Calculated properties

[DFT (r2SCAN)] diffusion of the pair of substitutional Si and a vacancy on Al sites along the Σ3 (111)[1-10] symmetric tilt grain boundary in CsCl-type IrAl (remark: not checked against measurements): segregation energy from the same defect in bulk IrAl (negative if bound) = 0.77 eV